formula, symmetry, theory, ρ [g cm⁻³], signed distance to the hull of all other phases (positive above) [meV per atom]
YLa3Te6, "R-3c, no. 167", r2SCAN+D4, 6.30, 64